Calculated properties

At the HSE06 + Boltzmann transport with a constant mean free path level, tetragonal BaNi$_{2}$P$_{4}$ [I4/mmm, tetragonal] (r2SCAN structure) (remark: the same calculation in r2SCAN missed its lab check) shows an ordinary weak-field Hall coefficient at 295 K (negative if electron-like) (field along a) of 8.05 ×10⁻¹⁰ m³/C, an ordinary weak-field Hall coefficient at 295 K (negative if electron-like) (field along c) of 8.02 ×10⁻¹⁰ m³/C and an ordinary weak-field Hall coefficient at 295 K (negative if electron-like) (averaged over directions) of 8.04 ×10⁻¹⁰ m³/C. At the HSE06 ΔSCF on r²SCAN+rVV10 geometries level, an F atom (bonded to Ta; one of 4 alike) of intact adsorbed TaF5 on a-Al$_{2}$O$_{3}$ functionalized with OH at 7.2 groups/nm² (coverage 0.90 per nm²) (remark: not checked against measurements; one small patch, and a learned potential made the glass; the surface is metastable, as it has a lower form; a bond of the surface opens) shows a core-level F 1s binding-energy shift (relative to F bonded to Ta in gaseous TaF5, 1.88 Å from its heavy neighbour) of -3.07 eV. According to ωB97M-V/SMD//B3LYP-D4, the Si–N bond-breaking reaction between H$_{3}$PO$_{4}$ and Si(NH$_{2}$)$_{2}$F-NHSiH$_{3}$ (silicon nitride in the cluster approximation) under aqueous conditions (no further explicit waters, etchant at 1 mol/L, associative path) (remark: this method missed its lab check; the change with temperature is unreliable; probably overstates the barrier, as another protonated group would leave first; ωB97M-V's Si-N barriers are far below those from measured etch rates) has a Gibbs energy barrier at 80 °C (largest rise from the reactants or any minimum reached first, even off the path) of 51.6 kJ/mol, a log10 of the Eyring rate per bond in s⁻¹ (80 °C, 1 mol/L of etchant) of 5.2, a Gibbs energy barrier at 160 °C (largest rise from the reactants or any minimum reached first, even off the path) of 50.8 kJ/mol and a log10 of the Eyring rate per bond in s⁻¹ (160 °C, 1 mol/L of etchant) of 6.8. At the r²SCAN + spin-orbit coupling + Boltzmann transport with a constant relaxation time level, monoclinic O$_{6}$Re$_{2}$Sb [C2/c, monoclinic] (r2SCAN structure, axes b < c < a) (remark: the same calculation in r2SCAN missed its lab check on Hall coefficients for a constant mean free path; so anisotropic that a polycrystal's value can lie far from the mean) shows an ordinary weak-field Hall coefficient at 295 K (negative if electron-like) (averaged over directions) of -4.71 ×10⁻¹⁰ m³/C. According to r²SCAN, glassy Ti$_{60}$Ni$_{40}$ (without spin, neighbours within 0.45 Å of the summed covalent radii) (remark: a learned potential made the glass) has a mean Ni-Ni distance of 2.58 Å, a mean Ni-Ti distance of 2.65 Å and a mean Ti-Ti distance of 3.02 Å. At the LAK on r²SCAN geometries level, an In atom (bonded to 6 O; 3.07 Å from the defect) at interstitial H (charge -1; as H on metal; nearest metals Ga at 1.6 Å, In at 2.5 Å, In at 2.8 Å, In at 3.1 Å and Ga at 3.2 Å) in amorphous InGaZnO4 (remark: such values missed their lab check, which had only other elements; a learned potential made the glass; usually not the lowest form at this charge) shows a quadrupole coupling C_Q of ¹¹⁵In of 183 MHz. At the LAK on r²SCAN geometries level, Si (Fd-3m) with In on 1.56% of the Si sites (7.7×10²⁰ cm⁻³) (periodic array of neutral dopants, at the undoped r2SCAN lattice, no spin-orbit coupling) (remark: not checked against measurements) shows a spectral weight kept by the unfolded band (at the Fermi surface) of 67 %, a share of the band on In (at the Fermi surface) of 12 % and a share of the band on the replaced atom before doping (at the Fermi surface) of 1.6 %. At the scalar-relativistic CCSD(T) level, a pair of neutral Ar and Mn atoms in vacuum (lowest electronic state found, relative to the separate atoms) (remark: not checked against measurements) shows an interaction energy (0.25 Å apart) of 5422.6 eV, an interaction energy (0.3 Å apart) of 3552.9 eV, an interaction energy (0.35 Å apart) of 2408.0 eV, an interaction energy (0.4 Å apart) of 1676.0 eV, an interaction energy (0.45 Å apart) of 1204.4 eV and an interaction energy (0.5 Å apart) of 893.9 eV. According to ωB97M-V//ωB97X-D3(BJ), the gas-phase dissociative electron attachment e⁻ + BHF2 → BHF⁻ + F (remark: not checked against measurements) has a thermochemical threshold energy at 0 K of 7.06 eV. At the PBEsol on rescaled r²SCAN geometries level, Pd2Si [P-62m] (remark: not checked against measurements) shows a bulk ballistic conductance per area at 300 K (along [2-1-10]) of 0.353 ×10¹⁵ S/m². According to B2GP-PLYP-D3(BJ)//ωB97X-D3(BJ), the Ru⁺ + O + 2e⁻ channel of gas-phase RuO electron ionization (remark: not checked against measurements; includes a large, rough spin-orbit shift; an atom's spin-orbit lowering may be too small) has a thermochemical threshold energy at 0 K of 12.10 eV. According to HSE, P on Zn's site in ZnTe [F-43m] (with the pure elements as reservoirs) (remark: not checked against measurements) has a formation energy with Fermi level at valence band top (charge -3) of 9.05 eV. At the a collision-limit estimate on r²SCAN-D4//PBE0-D3(BJ) with Lindemann falloff level, the gas-phase reaction MoOBr → MoBr + O (remark: not checked against measurements) shows a log10 of an upper bound on the rate constant in s⁻¹ (300 °C, in 100 Pa of N2) of -44.9. At the r²SCAN level, an iron interstitial paired with a hydrogen interstitial in Si (net spin 2 μB at charge +1 and 3 μB at charge 0, in a metastable form at charge +1) (remark: the spin is unsure; such barriers missed their lab check, and real ones can be far lower) shows a Marcus capture barrier (electron capture at charge +1) of 1.57 eV, a classical capture barrier from the configuration-coordinate curves (hole capture at charge 0) of 0.00 eV and a Marcus capture barrier (hole capture at charge 0) of 0.00 eV. According to RPBE//rev-vdW-DF2, the step in which adsorbed AlH(CH$_{3}$)$_{2}$F and adsorbed IrF$_{5}$ react to give adsorbed Al(CH$_{3}$)$_{2}$F and adsorbed IrHF$_{5}$ on Al/Ir-terminated IrAl(110) (remark: this method puts whole depositions too far uphill; a bond is so stretched that an adsorbate may be little more than its pieces) has a reaction energy (each species adsorbed separately) of 0.87 eV. According to r²SCAN ΔSCF on r²SCAN+rVV10 geometries, an N atom (bonded to 2 C and Sn; one of 2 alike) of intact adsorbed Sn(NMe2)4 on Ir(111) with one fcc-bound O atom per four top-layer Ir atoms (2×2 periodicity) (coverage 0.98 per nm²) (remark: not checked against measurements; partly dissociated, with a bond stretched by over 18%) has a core-level N 1s binding-energy shift (relative to N bonded to 2 C and Sn in gaseous Sn(NMe2)4, after adding the adsorbate-free surface's work function) of -0.43 eV, an initial-state part of the N 1s shift (relative to N bonded to 2 C and Sn in gaseous Sn(NMe2)4, after adding the adsorbate-free surface's work function) of 1.28 eV and a final-state (screening) part of the N 1s shift (relative to N bonded to 2 C and Sn in gaseous Sn(NMe2)4, after adding the adsorbate-free surface's work function) of -1.71 eV. According to DD-PBE0, interstitial O in a non-crystalline In-Ga-Zn mixed oxide (In:Ga:Zn = 4:1:1 by moles of metal) (at a site where it rests at charge 0 as a peroxide ion, with O bonded to Ga at 1.94 Å, Zn at 2.11 Å, In at 2.47 Å, and O bonded to In at 2.25 Å, In at 2.29 Å) (remark: a learned potential made the glass; not checked against measurements, and a related check on crystals missed; a single hole may be bound too weakly; one site in one model) has an effective correlation energy U of 0.22 eV. At the a collision-limit estimate on r²SCAN-D4//PBE0-D3(BJ) level, the gas-phase reaction PdBr → Pd + Br (remark: not checked against measurements) shows a log10 of an upper bound on the high-pressure rate constant in s⁻¹ (200 °C) of -15.9, a log10 of an upper bound on the high-pressure rate constant in s⁻¹ (300 °C) of -10.7 and a log10 of an upper bound on the high-pressure rate constant in s⁻¹ (400 °C) of -7.1. According to r²SCAN on r²SCAN+rVV10 geometries, a Cl atom (in ClHSi; bonded to Si) of the adsorbed product of the step N-SiH2Cl* + H → N-SiHCl* + H2 (earlier: SiH2Cl2 binds at N-H and loses Cl as HCl) on β-Si$_{3}$N$_{4}$(0001) surface with 6.0 NH$_{2}$ and 6.0 NH groups per nm² (coverage 0.67 per nm²) (remark: the product may have lower forms) has a Bader charge of Cl (ground state) of -0.78 e, a Bader charge of Cl (with the core hole, counting its charge) of -0.01 e and an adsorbate's gain of Bader electrons with the core hole (which overstates the charge transfer) of 0.20. According to LAK on r²SCAN geometries, an O atom (bonded to 3 Zn; 2.51 Å from the defect) at an O vacancy holding one H (charge -1; as H on metal; the missing O was bonded to 1 Ga and 3 Zn; nearest metals Ga at 1.5 Å, Zn at 1.7 Å, Zn at 1.8 Å, Zn at 2.0 Å and Ga at 3.3 Å) in non-crystalline Ga-Zn oxide of metal composition Ga:Zn = 1:1 (remark: such values missed their lab check; a learned potential made the glass; metals trap two of the electrons, and in HSE06 such forms are almost never as stable as charge +1) has a quadrupole coupling C_Q of ¹⁷O of 3.82 MHz. According to DFT-LDA, the rutile polymorph of TiO$_{2}$ ((001) film strained 25% of the way to the lattice of RuO2, space group P42/mnm, the ideal rutile cell's axes a ≤ b, single domain at 0 K and fixed strain) (remark: the same calculation in r2SCAN+rVV10 missed its lab check; functionals disagree over twofold along one direction; undoped rutile TiO2 comes out much too soft) has a mean static permittivity of 206, a static permittivity normal to the film of 279, a static permittivity along a of 170, a static permittivity along b of 170 and a static permittivity along c of 279. According to r²SCAN+rVV10//rev-vdW-DF2, the (100) surface plane of orthorhombic RhSi [Pnma, orthorhombic] (outer planes as cut: Si/Si/Rh/Rh at depths of 0.0/0.7/1.7/1.8 Å, axes: 5.6 × 3.1 × 6.4 Å) (remark: not checked against measurements) has a work function of 5.0 eV. According to r²SCAN + Boltzmann transport with a constant mean free path, LaAg2 [Imma] (r2SCAN structure, axes a < b < c) (remark: this method missed its lab check; the bands' parts of the mean Hall coefficient nearly cancel, so unequal scattering could change even its sign) has an apparent carrier density from the size of the mean Hall coefficient at 295 K of 9.01 ×10²² cm⁻³ and a Hall mobility at 295 K per nm of mean free path of 0.461 cm²/(V s). At the harmonic transition-state theory on optB88-vdW//rev-vdW-DF2 level, *(CH$_{3}$)$_{3}$CNH$_{2}$ + *O → *(CH$_{3}$)$_{3}$CNH + *OH on Mo(110) (remark: the same calculation in rev-vdW-DF2 missed its lab check on barriers; a lower minimum lies just before the saddle) shows a log10 of the forward rate constant in s⁻¹ (200 °C, per site at unit coverages) of 3.7, a log10 of the forward rate constant in s⁻¹ (300 °C, per site at unit coverages) of 5.2 and a log10 of the forward rate constant in s⁻¹ (400 °C, per site at unit coverages) of 6.3.